Simulation summary

the gas-phase ligand exchange MoHCl4 + AlH3 → MoH2Cl3 + AlH2Cl / collision theory for hard spheres 5 Å across (remark: not checked against measurements; no saddle was found, and the real rate may be far lower; the pair may be trapped as a complex) / log10 of an upper bound on the rate constant in cm³ molecule⁻¹ s⁻¹ (100 °C, high-pressure limit): -9.4 / log10 of an upper bound on the rate constant in cm³ molecule⁻¹ s⁻¹ (200 °C, high-pressure limit): -9.3 / log10 of an upper bound on the rate constant in cm³ molecule⁻¹ s⁻¹ (300 °C, high-pressure limit): -9.3 / log10 of an upper bound on the rate constant in cm³ molecule⁻¹ s⁻¹ (400 °C, high-pressure limit): -9.2
Langmuir–Hinshelwood step cyclo[C(CHCH2)CHCHCHCH](a) + O(a) → cyclo[C(CHCH)CHCHCHCH](a) + OH(a) over Rh(100) / rev-vdW-DF2 / C-H distance in the transition state (breaking bond): 1.34 Å / H-O distance in the transition state (forming bond): 1.40 Å / magnitude of the transition state's imaginary frequency (rigid slab): 1383 cm-1 / net Bader charge on the adsorbate in the transition state: -0.99 e / zero-point correction to the forward barrier: -0.19 eV
CH3OH* dissociation into CH3* and OH* on O-precovered Mo(110) (8.0 O/nm²), simulation cell of 1.12 nm² in the surface plane / harmonic transition-state theory on optB88-vdW//rev-vdW-DF2 (remark: the same calculation in rev-vdW-DF2 missed its lab check on clean surfaces' barriers; any barrier to entering the layer is left out) / log10 of the reaction probability per collision from the gas (300 °C, if the layer doesn't block it): -3.6
the aqueous cleavage of the Ta-O bond of TaO(OH)2-OTaO(OH)2 (a cluster model of Ta2O5) by oxalic acid, 3 further explicit waters, etchant at 1 mol/L, a path on which the metal first binds the new group / LC-ωPBE-D3(BJ)/SMD//B3LYP-D4 (remark: this method missed its lab check; includes the metal's uptake of water; the metal may hold too few waters; forms with a further bridge, which can be much lower, were left out) / Gibbs energy of the reactant complex relative to the separated reactants (25 °C): -84.3 kJ/mol / Gibbs energy of the first transition state relative to the separated reactants (Ta-O forms, 25 °C): -80.8 kJ/mol / Gibbs energy of the first intermediate relative to the separated reactants (with the bond whole and a new group other than water on the metal, 25 °C): -117.2 kJ/mol / Gibbs energy of the second transition state relative to the separated reactants (Ta-O forms, 25 °C): -81.8 kJ/mol / Gibbs energy of the second intermediate relative to the separated reactants (with the bond whole and a new group other than water on the metal, 25 °C): -155.7 kJ/mol / Gibbs energy of the third transition state relative to the separated reactants (2 H transfers, 25 °C): -98.7 kJ/mol
θ-Al2O3 (C2/m), Ga on Al's site next to Mg on Al's site, charge 0, spin 1/2, on the Al site with 4 O at a mean 1.77 Å and the Al site with 6 O at a mean 1.93 Å, about C1 symmetry, nucleus: O with 3 Al at 1.76 to 1.90 Å, 2.92 Å from the atom with the most spin / DD-PBE0 on HSE06 geometries (remark: HSE06, which gave the structure, may spread the hole too far) / isotropic ¹⁷O hyperfine coupling a: -6.40 MHz / axial ¹⁷O hyperfine coupling b (A∥ = a + 2b): -5.35 MHz / quadrupole coupling eQVzz/h of ¹⁷O: 2.59 MHz / net spin on the atom (in its Voronoi cell): 0.027 electrons
α-cristobalite SiO2(101) with 4.9 single silanols per nm², C atom (in C7H9Mn; bonded to 3 H and C) of the adsorbed product of the step O-H* + Mn(EtCp)2 → O-Mn(EtCp)* + EtCpH, coverage 0.61 per nm² / r²SCAN ΔSCF on r²SCAN+rVV10 geometries (remark: its lab check passed, but had no case like this; the product may have lower forms) / core-level C 1s binding energy (from the vacuum level of the adsorbate-free surface, calibrated to one measured line): 289.81 eV
W (wolfram) (Im-3m), randomly distributed S_W substitutional defects, N_defects/N_sites = 12.0/100 / r²SCAN on PBEsol geometries (remark: not fully relaxed) / rough share of the projected density of states at the Fermi level (on W): 97 % / rough share of the projected density of states at the Fermi level (on S): 3 %
unsupported (110) slab of rutile TiO2 (space group P42/mnm) containing 6 cation layers, 2×1 cell, bare, doped with 1 N for O and 1 F for O per 38 Å² cell, dopants in the outermost cation layer / one-shot HSE06 on r²SCAN+rVV10 orbitals and geometries (remark: not checked against measurements; one-shot gaps come out too wide in this compound; the k-mesh can miss a band edge) / electron affinity (face near the dopants): 4.08 eV / electron affinity (far face): 4.38 eV / calculated band gap (counting any surface states): 3.5 eV
CH2C(C)C(C)CH2(ads) → CH2C(C)CC(ads) + CH2(ads) on mixed-terminated (Al/Ru) RuAl(110) / r²SCAN+rVV10//rev-vdW-DF2 (remark: not checked against measurements; the slab's lower magnetic state isn't used) / reaction energy (each species adsorbed separately): 0.36 eV
bixbyite yttrium sesquioxide, O_i–Al_Y center, charge +2, on the Y site with 6 O at 2.25 to 2.33 Å, atom: O with 2 O at 1.46 to 1.47 Å and 1 Al at 1.93 Å, part of the defect / PBEsol ΔSCF on r²SCAN geometries (remark: such values missed their lab check; less sure, as charge may have moved towards the hole) / core-level O 1s binding-energy shift (relative to the perfect crystal): 6.26 eV
CaAg2 (Imma), (011) single crystal, in-plane transport perpendicular to [100], fully diffuse surface scattering (p = 0) / r²SCAN + a Boltzmann size-effect model (remark: not checked against measurements; its bulk resistivity comes from a calculation that missed its lab check) / thin-film resistivity at 295 K (5 nm thick): 24.2 μΩ cm / thin-film resistivity at 295 K (10 nm thick): 17.1 μΩ cm / thin-film resistivity at 295 K (20 nm thick): 13.1 μΩ cm
a Ga vacancy with added H near the interface of amorphous HfO2 on amorphous InGa3Zn2O8, 3.0 Å into the amorphous InGa3Zn2O8 from interface 1 / HISS (remark: one site in one model; the defect moves or rebonds away from this site; includes a wider rearrangement of the stack; the passivant doesn't stay bonded at the defect; not checked against measurements) / binding energy (positive if bound) relative to a free H atom (charge +3 before and after): 5.26 eV
short-circuited Zr/wz-Al0.75Y0.25N/Zr heterostructure with all layers (0001)-oriented, 8 cation planes thick, ordered alloy with zigzag chains of the rarer cation, hcp Zr strained to fit the film, single domain, at the interface that the polarization points toward / r²SCAN+rVV10 (remark: not checked against measurements; an interface reacted) / areal density of contacts from the film's N to the electrode's Zr: 2.7 per nm² / shortest length of contacts from the film's N to the electrode's Zr: 2.29 Å / mean length of contacts from the film's N to the electrode's Zr: 2.29 Å / areal density of contacts from the film's Al to the electrode's Zr: 24.2 per nm² / shortest length of contacts from the film's Al to the electrode's Zr: 2.90 Å / mean length of contacts from the film's Al to the electrode's Zr: 3.09 Å
clean Ga-adatom GaN(000-1)-(2×2) surface, reaction AsH3(g) → AsH2* + H* (dissociative adsorption; AsH2 goes to the Ga adatom and H to the N rest atom) at an adatom and the nearest rest atom (bare Ga and bare N), 1.05 nm² slab cell / r²SCAN+rVV10 / length of the new As-Ga bond in the product: 2.40 Å / length of the new H-N bond in the product: 1.02 Å
wurtzite zinc monoxide (P63mc), Pt_Zn center, charge -1, spin 1/2, about Cs symmetry, nucleus: O with 3 Zn at 1.90 to 2.01 Å and 1 Pt at 2.04 Å, 2.04 Å from the atom with the most spin, mean of 2 alike / hybrid DFT (HSE06) / isotropic ¹⁷O hyperfine coupling a: -6.93 MHz / axial ¹⁷O hyperfine coupling b (A∥ = a + 2b): -6.82 MHz / quadrupole coupling eQVzz/h of ¹⁷O: -2.83 MHz / field-gradient asymmetry η: 0.49 / net spin on the atom (in its Voronoi cell): 0.034 electrons / net s spin on the atom (in its PAW sphere): 0.001 electrons
In on Al's site near the interface of Al2O3 on As-terminated In0.5Ga0.5As(001), 5.1 Å into the amorphous Al2O3 from interface 1, the upper As-terminated (001) face of In0.5Ga0.5As against Al2O3, at a site bonded to 5 O, Fermi level at the VBM of In0.5Ga0.5As, against tetragonal In and fcc Al / HISS (remark: one site in one model; not converged with the cell's size; a hybrid's energy for a metal is a doubtful reference; not checked against measurements) / formation energy (charge 0): 4.31 eV
InGaZnO4 (indium gallium zinc oxide) (P2/m), Zn_Ga–W_In center, ordered-cation cell, In site, coordination number 6 (O), d_avg = 2.19 Å, M = 1 μB (q = +1), M = 2 μB (q = 0), metastable at q = +1 / hybrid DFT (HSE06) (remark: such energies were too low in their lab check) / vertical photoionization energy (electron release from charge 0): 1.05 eV / vertical emission energy if radiative (hole capture at charge 0): 1.97 eV
Cu(hfac)(cod) adsorbed on Al/Cu-terminated η2-CuAl(001) (axes b < c < a), cod: 1,5-cyclooctadiene, hfac: hexafluoroacetylacetonate / detailed balance with unit sticking on r²SCAN+rVV10//rev-vdW-DF2 (remark: the same calculation in rev-vdW-DF2 missed its lab check on binding energies; an adsorbed state has a lower form, perhaps behind a barrier; some starts fell apart, so it may be short-lived) / log10 of the desorption rate constant in s⁻¹ (200 °C): -17.8 / log10 of the desorption rate constant in s⁻¹ (300 °C): -11.3 / log10 of the desorption rate constant in s⁻¹ (400 °C): -6.7
h-boron nitride (P63/mmc), Mg_B–B_N center, at the measured lattice, charge +3, atom: N with 4 B at 1.55 to 1.57 Å, 1.6 Å from the defect / HSE06 ΔSCF on r²SCAN geometries (remark: such values missed their lab check) / core-level N 1s binding-energy shift (relative to the perfect crystal): 4.40 eV
NiSi2 (nickel disilicide) (Fm-3m), fluorite structure, (001)[100] shear, other stress components relaxed / DFT (r2SCAN) / volume change (at 1.4% shear strain): 0.0 % / volume change (at 3.5% shear strain): 0.1 % / volume change (at 7% shear strain): 0.2 % / volume change (at 10.5% shear strain): 0.4 % / volume change (at 14% shear strain): 0.7 % / volume change (at 17.5% shear strain): 1.1 %
zinc-blende indium monophosphide (F-43m), H_i–V_P center, charge +1, spin 1/2, about Cs symmetry, nucleus: P with 4 In at 2.55 to 2.56 Å, 6.46 Å from the atom with the most spin, mean of 2 alike / r²SCAN on HSE06 geometries (remark: this charge is never the stable one; the isotropic part lacks core polarization) / isotropic ³¹P hyperfine coupling a: 45.4 MHz / axial ³¹P hyperfine coupling b (A∥ = a + 2b): 5.19 MHz
dissociation of [Mg(C2H3O2)(H2O)5]⁺ into [Mg(C2H3O2)(OH)(H2O)4] and H⁺ in aqueous solution, ligand, in any protonation state: acetate / PBE0-D3(BJ)/SMD//B3LYP-D4 with no outer waters and a literature proton hydration energy (remark: the same calculation in ωB97M-V/SMD missed its lab check; the method's mean absolute error on like measurements is 4.1 log units) / pKa at 25 °C: 16.0
TiC (Fm-3m), Bi migration by the vacancy mechanism, on Ti's site, paired with a vacancy of Ti / optB86b-vdW on r²SCAN geometries (remark: not checked against measurements) / solute-vacancy binding energy (positive if they attract): 3.32 eV
HfZrO4 (hafnium zirconate) (Pc), W_Hf–La_Hf center, polar orthorhombic phase, Hf and Zr in alternate (001) planes, charge -1, spin 1, about C1 symmetry, nucleus: Zr with 7 O at 2.01 to 2.34 Å, 3.44 Å from the atom with the most spin / r²SCAN on HSE06 geometries (remark: hardly checked against measurements for such a metal; the isotropic part is numerically unsure by about 3 MHz; the isotropic part lacks core polarization; in a test radical the isotropic part was over 25% off the all-electron value) / isotropic ⁹¹Zr hyperfine coupling a: -3.97 MHz